| Formula | Space group | Case | Method | Remark | Result |
|---|---|---|---|---|---|
| Ag2ZnCd | I-4m2 | on the lattice of Ag2ZnIn | HSE03 | - | density of states within about 0.2 eV of the Fermi level 0.256 states/eV per atom; mean Fermi velocity 14.36 10⁵ m/s |
| Ba<sub>2</sub>Al<sub>3</sub>Si | P-6m2, no. 187 | - | HISS+SOC | - | density of states within about 0.2 eV of the Fermi level 0.459 states/eV per atom |
| YSnN<sub>2</sub> | R-3m, no. 166 | - | r²SCAN+D3(BJ)-ATM | - | density of states within about 0.2 eV of the Fermi level 0.751 states/eV per atom; mean Fermi velocity 2.778 10⁵ m/s |
| Ti3Ru2Ir | P4/mmm | - | r²SCAN+SOC | - | density of states within about 0.2 eV of the Fermi level 0.557 states/eV per atom |
| NbTaSi2C4 | P3m1 | -2.4% uniaxial strain along [11-20] | DFT (LDA) | - | density of states within about 0.2 eV of the Fermi level 0.412 states/eV per atom; energy relative to the unstrained cell 7.441 meV/atom; uniaxial stress, positive in tension -8.230 GPa |
| CaPd<sub>2</sub>Ge<sub>2</sub> | I4/mmm, no. 139 | - | hybrid DFT (HSE06) | - | density of states within about 0.2 eV of the Fermi level 0.420 states/eV per atom |
| TiTaSnSe<sub>6</sub> | P3m1, no. 156 | - | vdW-DF-cx | - | density of states within about 0.2 eV of the Fermi level 0.351 states/eV per atom |
| MgSr<sub>2</sub>Al<sub>7</sub> | P-4m2, no. 115 | - | HISS | doubtful | density of states within about 0.2 eV of the Fermi level 0.212 states/eV per atom |
| IrRhZnAl | F-43m, no. 216 | -2.4% biaxial strain in the (110) plane, other dimensions held | OFR2 | - | density of states within about 0.2 eV of the Fermi level 0.236 states/eV per atom; mean Fermi velocity 9.444 10⁵ m/s; energy relative to the unstrained cell 29.14 meV/atom; mean in-plane stress, positive in tension -14.95 GPa |
| SrPdRhGe<sub>2</sub> | I-4m2, no. 119 | - | DFT (LDA) | - | density of states within about 0.2 eV of the Fermi level 0.660 states/eV per atom |
| Hf<sub>2</sub>SnSb<sub>3</sub> | P-4m2, no. 115 | - | DFT (r2SCAN) | - | density of states within about 0.2 eV of the Fermi level 0.336 states/eV per atom |
| LiPd<sub>2</sub>Sn | Fm-3m, no. 225 | on the lattice of ZrPd2Sn | DFT (PBEsol) | - | density of states within about 0.2 eV of the Fermi level 0.455 states/eV per atom; mean Fermi velocity 7.856 10⁵ m/s |
| SrAgSi | P63/mmc | - | WC | - | density of states within about 0.2 eV of the Fermi level 0.967 states/eV per atom |
| TaW<sub>2</sub> | Fd-3m, no. 227 | on the lattice of TaV2 | TPSS | - | density of states within about 0.2 eV of the Fermi level 0.889 states/eV per atom |
| VRe<sub>2</sub> | I4/mmm, no. 139 | - | DFT (PBEsol) | - | density of states within about 0.2 eV of the Fermi level 0.746 states/eV per atom; mean Fermi velocity 5.846 10⁵ m/s |
| GaAl<sub>3</sub>N<sub>2</sub>As<sub>2</sub> | P3m1, no. 156 | on the lattice of GaAl3N2P2 | TM | - | density of states within about 0.2 eV of the Fermi level 0.080 states/eV per atom |
| ordered TaW<sub>0.5</sub>Mo<sub>1.5</sub> | P4/mmm, no. 123 | - | DFT (LDA) | - | density of states within about 0.2 eV of the Fermi level 0.485 states/eV per atom |
| ZrCu<sub>2</sub>Ni<sub>2</sub>Ga | Imm2, no. 44 | - | HSE12 | - | density of states within about 0.2 eV of the Fermi level 0.438 states/eV per atom |
| W<sub>3</sub>VCN | Imm2, no. 44 | +1.5% biaxial strain in the (010) plane | hybrid DFT (HSE06) | - | density of states within about 0.2 eV of the Fermi level 0.256 states/eV per atom; energy relative to the unstrained cell 12.56 meV/atom; mean in-plane stress, positive in tension 11.23 GPa |
| B19 TiAu | Pmma | +0.5% biaxial strain in the (001) plane | DFT (PBEsol) | doubtful: the average over energy may be far from the value at the Fermi level itself, and can even change the other way | density of states within about 0.2 eV of the Fermi level 0.985 states/eV per atom |
| Cd<sub>2</sub>OTe | I-42d, no. 122 | +3% biaxial strain in the (001) plane | DFT (LDA) | - | density of states within about 0.2 eV of the Fermi level 0.174 states/eV per atom |
| Sc2AsTe | P63/mmc | -2% biaxial strain in the (0001) plane | DFT (r2SCAN) | - | density of states within about 0.2 eV of the Fermi level 0.511 states/eV per atom; energy relative to the unstrained cell 8.252 meV/atom; mean in-plane stress, positive in tension -2.998 GPa |
| TaCuAl<sub>4</sub> | P4/mmm, no. 123 | - | DFT (LDA) | - | density of states within about 0.2 eV of the Fermi level 0.510 states/eV per atom |
| SrMg<sub>2</sub>Sn<sub>2</sub> | I4/mmm, no. 139 | -1.2% uniaxial strain along [110] | vdW-DF-cx | - | density of states within about 0.2 eV of the Fermi level 0.393 states/eV per atom; energy relative to the unstrained cell 0.596 meV/atom; uniaxial stress, positive in tension -0.600 GPa |
| VWAl | I4mm | - | DFT (r2SCAN) | - | density of states within about 0.2 eV of the Fermi level 0.505 states/eV per atom; mean Fermi velocity 3.398 10⁵ m/s; Drude plasma energy (mean over directions) 3.495 eV; Drude plasma energy (in the basal plane) 3.301 eV; Drude plasma energy (along c) 3.855 eV; resistivity times mean free path, ρλ (mean over directions) 16.82 10⁻¹⁶ Ω m² |
| Y<sub>3</sub>NiLi<sub>2</sub>Al<sub>3</sub> | P-62m, no. 189 | on the lattice of Y3NiZn2Al3 | TM | doubtful: a missing or small moment may come from starting with too little spin, or none | density of states within about 0.2 eV of the Fermi level 0.939 states/eV per atom |
| Ti<sub>2</sub>AlN MAX phase | - | +2% uniaxial strain along [1-100] | DFT (PBEsol) | - | density of states within about 0.2 eV of the Fermi level 0.470 states/eV per atom; energy relative to the unstrained cell 4.491 meV/atom; uniaxial stress, positive in tension 5.587 GPa |
| Pd<sub>4</sub>Ag<sub>3</sub> | I4/mmm, no. 139 | - | r²SCAN+SOC | - | density of states within about 0.2 eV of the Fermi level 0.692 states/eV per atom |
| Sc<sub>4</sub>ZrC<sub>4</sub> | I4/m, no. 87 | - | DFT (LDA) | - | density of states within about 0.2 eV of the Fermi level 0.669 states/eV per atom |
| ScW5 | Cmmm | - | rSCAN | - | density of states within about 0.2 eV of the Fermi level 0.623 states/eV per atom |
| SnN | P-62m | - | DFT (r2SCAN) | - | density of states within about 0.2 eV of the Fermi level 0.137 states/eV per atom |
| In<sub>3</sub>Se<sub>2</sub>S<sub>2</sub> | C2/m, no. 12 | -4.5% biaxial strain in the (001) plane | DFT (LDA) | - | density of states within about 0.2 eV of the Fermi level 0.191 states/eV per atom; energy relative to the unstrained cell 35.09 meV/atom; mean in-plane stress, positive in tension -5.663 GPa |